| compound | case | theory | remark | result |
|---|---|---|---|---|
| V_O with 2 H added near the interface of Al$_{2}$O$_{3}$ on As-terminated In$_{0.5}$Ga$_{0.5}$As(001) | a-Al$_{2}$O$_{3}$ region, 1.0 Å from interface 1 (top face of As-terminated In$_{0.5}$Ga$_{0.5}$As(001) facing Al$_{2}$O$_{3}$) | HISS | one site in one model; includes a wider rearrangement of the stack; not checked against measurements | binding energy of 2 H relative to free atoms (positive = bound), in charge state 0 before and after 4.49 eV; binding energy w.r.t. 2 gas-phase H atoms (positive when bound), Fermi level at the valence band edge of In$_{0.5}$Ga$_{0.5}$As 4.49 eV; binding energy relative to 2 free H atoms (positive if bound), Fermi level at mid-gap of In$_{0.5}$Ga$_{0.5}$As 4.49 eV; binding energy relative to 2 free H atoms (positive if bound), Fermi level at the CBM of In$_{0.5}$Ga$_{0.5}$As 4.49 eV |
| an O vacancy with added 2 H near the interface of SiO2 on the polar faces of GaN | 1.4 Å into the amorphous SiO2 from interface 2, the N face, (000-1), of GaN against SiO2 | DFT-r2SCAN | one site in one model; includes a wider rearrangement of the stack; the passivant doesn't stay bonded at the defect; a nearby site is lower; a lower state of another sort isn't counted; not checked against measurements | binding energy w.r.t. 2 gas-phase H atoms (positive when bound), Fermi level at the valence band edge of GaN 5.63 eV |
| an O vacancy with added 2 H near the interface of Al2O3 on Ge(001) | 0.4 Å into the amorphous Al2O3 from interface 1, the upper (001) face of Ge against Al2O3 | DFT-HSE06 | one site in one model; includes a wider rearrangement of the stack; the carrier is trapped on other atoms nearby; its rebonding leaves an atom further out short of a bond; not checked against measurements | binding energy of 2 H relative to free atoms (positive = bound), in charge state -1 before and after 4.73 eV; binding energy of 2 H relative to free atoms (positive = bound), in charge state -2 before and after 4.48 eV |
| normal As-As bond with 2 extra H atoms near the Al$_{2}$O$_{3}$/GaAs(001) interface with As termination | interface 1 (Al$_{2}$O$_{3}$ on the upper As-terminated GaAs(001) face), 1.0 Å into the GaAs | HISS | one site in one model; not checked against measurements | binding energy of 2 H relative to free atoms (positive = bound), in charge state 0 before and after 4.49 eV; binding energy w.r.t. 2 gas-phase H atoms (positive when bound), Fermi level at the valence band edge of GaAs 4.49 eV; binding energy relative to 2 free H atoms (positive if bound), Fermi level at mid-gap of GaAs 4.49 eV; binding energy relative to 2 free H atoms (positive if bound), Fermi level at the CBM of GaAs 4.49 eV |
| complex of one sulfur vacancy and 2 hydrogen atoms near the interface of amorphous SiO$_{2}$ on single-layer MoS$_{2}$ | at a depth of 1.5 Å in single-layer MoS$_{2}$ from interface 1 | r²SCAN+rVV10 | one site in one model; not checked against measurements | binding energy of 2 H relative to free atoms (positive = bound), in charge state 0 before and after 4.94 eV; binding energy (positive if bound) relative to 2 free H atoms (Fermi level at the VBM of monolayer MoS2) 5.67 eV; binding energy (positive if bound) relative to 2 free H atoms (Fermi level at mid-gap of monolayer MoS2) 4.94 eV |